DFT results

When AlIr2ErLa (C2) is calculated with SevenNet-0 (machine-learned potential), the highest zone-centre vibration of the computed cell is 277.5 cm⁻¹.
When Au2ScZr (P4mm) is calculated with MACE-MPA-0 (machine-learned potential), the highest zone-centre vibration of the computed cell is 195.6 cm⁻¹.
We ran HSE06 on Ca2Sr2SiGeO8 (C2) and found that its highest zone-centre vibration of the computed cell is 900.3 cm⁻¹ and its energy of mixing from Sr4SiGeO8 and Ca4SiGeO8 in the F222 structure is 0.139 meV/atom.
We ran PET-OMAD-S (machine-learned potential) on PtTa (P4/mmm) and found that its highest zone-centre vibration of the computed cell is 197.2 cm⁻¹.